According to r²SCAN, trigonal Zr3NbAl2 intermetallic [P-3m1] has a B_0 of 118 GPa. According to r²SCAN, orthorhombic I1 O2 Ta1 [Cmcm] has a B_0 of 50 GPa. At the r²SCAN+rVV10 level, rhombohedral Ca2 Li2 Mg1 Sn2 Te6 [R3m] shows a B_0 of 35 GPa. According to r²SCAN+rVV10, D022 vanadium trialuminide has a B_0 of 134 GPa. At the r²SCAN+rVV10 level, CsNbTe3 [C2221] shows a B_0 of 22 GPa. According to r²SCAN, tetragonal Fe3Ga2 intermetallic [P4/mmm] has a B_0 of 148 GPa. According to r²SCAN, rhombohedral Lu8Zr7N6 (lutetium zirconium nitride) [R-3m] has a B_0 of 114 GPa. At the r²SCAN+rVV10 level, K7Hg4TlTe4 [P-43m] shows a B_0 of 20 GPa. According to r²SCAN, trigonal Ba1 Hf1 K2 O9 W2 [P3m1] has a B_0 of 199 GPa. According to r²SCAN, monoclinic Ca1 Se10 Si4 Sr11 [P21/m] has a B_0 of 42 GPa. According to r²SCAN, orthorhombic YFeB2 (yttrium iron boride) [Pnma] has a B_0 of 134 GPa. According to GGA-PBEsol, orthorhombic Cu1 Ge2 La1 N2 Ni1 Sr1 [Pmm2] has a B_0 of 114 GPa.